Calculated properties

SrPbTi$_2$O$_6$ [I$\bar{4}$2m]; MACE-MPA-0 (machine-learned potential) (remark: without LO-TO splitting); top optical phonon: 773 cm-1
Ba$_4$CaSn$_5$O$_{15}$ [P4/mmm]; MACE-MPA-0 (machine-learned potential) (remark: without LO-TO splitting); top optical phonon: 751 cm-1
rhombohedral LaAlO3 [R-3c], +2.25% uniaxial strain along [11-20]; MACE-MPA-0 (machine-learned potential) (remark: without LO-TO splitting); top optical phonon: 703 cm-1
Li6O2ClBr [P4/mmm], +3.6% uniaxial strain along [001], other dimensions held; PBEsol+D3(BJ) (remark: without LO-TO splitting); top optical phonon: 592 cm-1
Sn$_2$GeSi [P3m1], +1.5% biaxial strain in the (0001) plane, other dimensions held; DFT (PBE) (remark: without LO-TO splitting); top optical phonon: 311 cm-1
CGeSi$_{14}$ [P$\bar{4}$2m]; GFN1-xTB (tight binding) (remark: without LO-TO splitting); top optical phonon: 485 cm-1
CdCu$_5$O$_6$ [P3m1]; MACE-MPA-0 (machine-learned potential) (remark: without LO-TO splitting); top optical phonon: 488 cm-1
TiWAl$_6$ [P4/mmm]; EAM (force field) (remark: doubtful: it relaxed to a cell whose proportions differ from the given one's by over 8%; without LO-TO splitting); top optical phonon: 286 cm-1
Ca$_2$MgNiO$_6$ [P4/mmm]; PET-OMat-S (machine-learned potential) (remark: without LO-TO splitting); top optical phonon: 715 cm-1
alpha-titanium; DFT (PBE) (remark: without LO-TO splitting); top optical phonon: 180 cm-1
Al$_2$AsSb [R3m], -2% biaxial strain in the (11-20) plane; DFT (PBE) (remark: without LO-TO splitting); top optical phonon: 361 cm-1
Sn$_2$GeSe$_6$ [P$\bar{3}$1m]; PBE+D3(BJ) (remark: without LO-TO splitting); top optical phonon: 256 cm-1
ReSSe [R3m]; PBE+D3(BJ) (remark: without LO-TO splitting); top optical phonon: 365 cm-1
Nb3Si [Pm-3m]; PET-OMat-S (machine-learned potential) (remark: without LO-TO splitting); top optical phonon: 272 cm-1
lithium aluminide [Fd$\bar{3}$m], on the lattice of LiIn; optB86b-vdW (remark: without LO-TO splitting); top optical phonon: 269 cm-1
Y6PbSn [P4/mmm]; SevenNet-l3i5 (machine-learned potential) (remark: without LO-TO splitting); top optical phonon: 137 cm-1